Calculated properties

| Compound | Space group | Theory | Electron-phonon resistivity at 300 K [μΩ-cm] |
|---|---|---|---|
| NaTl-type LiZn | Fd-3m | DFT-PBEsol | 7.0 |